Computed values

CaRhNiSi2 [I-4m2] was studied in SevenNet-l3i5 (machine-learned potential) (remark: without LO-TO splitting), where its highest zone-center phonon frequency equals 347 cm⁻¹.
the Mg-Pd-Cu compound Mg3Pd2Cu [P4/mmm] was studied in PBEsol (remark: without LO-TO splitting), where its highest zone-center phonon frequency equals 288 cm⁻¹.
As2 In4 P1 Sb1 [I-42m] was studied in WC, where its volume equals 29.5 Å³ per atom.
Within r2SCAN, MgCdPd3Si [R3m] (+0.8% uniaxial strain along [1-100]) is found to have a lattice constant c of 11.22 Å, a density of 8.259 g/cm³, a mean distance to the nearest neighbour of 2.565 Å, a shortest distance from Si to its first shell of neighbours of 2.449 Å, a longest distance from Si to its first shell of neighbours of 2.453 Å and a mean transverse strain of -0.229 %.
Within r2SCAN, the Mo-W compound MoW2 [Cmme] is found to have a volume of 15.8 Å³ per atom.
kotulskite (PdTe) [P6_3/mmc] (+1% biaxial strain in the (0001) plane) was studied in HSE06 (remark: without LO-TO splitting), where its highest zone-center phonon frequency equals 188 cm⁻¹.
Sc2In2N (scandium indium nitride) [R-3m] was studied in PBEsol, where its calculated band gap equals 0.00 eV.
Within LDA, PbGe3 (lead germanide) [R3m] is found to have a lowest optical phonon at the zone centre (negative if imaginary) of 30.55 cm⁻¹.